Calculated properties

1. F6FeTl in R-3: B3PW91 calculated energy gap 4.13 eV